Computed values

Crystal & Symmetry & Theory & Result \\
\hline
Rh5 Si1 Zr1 & P4/mmm, #123 & DFT-r2SCAN & imaginary part of the interband dielectric function at 3 eV 21; imaginary part of the interband dielectric function at 5 eV 10 \\
Al8 Ga1 Zn2 & C2/m, #12 & DFT-r2SCAN & imaginary part of the interband dielectric function at 0.5 eV 178; imaginary part of the interband dielectric function at 0.75 eV 79; imaginary part of the interband dielectric function at 1 eV 32; imaginary part of the interband dielectric function at 1.25 eV 20; imaginary part of the interband dielectric function at 1.5 eV 21; imaginary part of the interband dielectric function at 2 eV 36 \\
TiSbS2 & R-3m & DFT-r2SCAN & imaginary part of the interband dielectric function at 0.5 eV 23; imaginary part of the interband dielectric function at 0.75 eV 22; imaginary part of the interband dielectric function at 1 eV 32; imaginary part of the interband dielectric function at 1.25 eV 18; imaginary part of the interband dielectric function at 1.5 eV 14; imaginary part of the interband dielectric function at 2 eV 10 \\
Ir1 Y4 Zn3 & P4/mmm, #123 & DFT-r2SCAN & imaginary part of the interband dielectric function at 3 eV 12; imaginary part of the interband dielectric function at 5 eV 8.1 \\